compound	space group	system	method	remark	result
4H-Cu	P63/mmc	-	PBE	-	density of states within about 0.2 eV of the Fermi level 0.314 states/eV per atom; mean Fermi velocity 9.797 10⁵ m/s
Cs (cesium)	Fm-3m	(110)-oriented surface, slab thickness = 13.4 Å	PBE+D3(BJ)	-	density of states within about 0.2 eV of the Fermi level 1.186 states/eV per atom
SnCuO2	P4mm	isolated sheet, 1L	LDA	doubtful	density of states within about 0.2 eV of the Fermi level 0.280 states/eV per atom
SnCd2Te3	I4/mmm	(100)-oriented surface, slab thickness = 6.6 Å	LDA	-	density of states within about 0.2 eV of the Fermi level 0.406 states/eV per atom
WC-type molybdenum phosphide	-	(11-20)-oriented surface, slab thickness = 6.4 Å	PBE	-	density of states within about 0.2 eV of the Fermi level 0.755 states/eV per atom
Ag (elemental silver)	R-3m	(10-11)-oriented surface, slab thickness = 12.3 Å	SCC-DFTB (tight binding)	-	density of states within about 0.2 eV of the Fermi level 0.337 states/eV per atom
MnNbP2	P-3m1	(10-10)-oriented surface, slab thickness = 8.5 Å	PBEsol	-	density of states within about 0.2 eV of the Fermi level 0.732 states/eV per atom; spin polarisation near the Fermi level -15.54 %; largest spin moment on one atom 2.586 μB
CSi2	C2/m	(010)-oriented surface, slab thickness = 8.1 Å	PBE	-	density of states within about 0.2 eV of the Fermi level 0.234 states/eV per atom
InGaBi2	-	(001) film, about 15 Å thick, with P for the outermost Bi	PBE	-	density of states within about 0.2 eV of the Fermi level 0.423 states/eV per atom
ScBC	P6_3/mmc	(11-20)-oriented surface, slab thickness = 5.8 Å	PBEsol	-	density of states within about 0.2 eV of the Fermi level 0.414 states/eV per atom
TiNiSi2	Pmn2_1	(100)-oriented surface, slab thickness = 5.7 Å	r²SCAN	-	density of states within about 0.2 eV of the Fermi level 0.682 states/eV per atom
cubic zirconium mononitride	-	(110)-oriented surface, slab thickness = 4.8 Å	AM05	-	density of states within about 0.2 eV of the Fermi level 0.583 states/eV per atom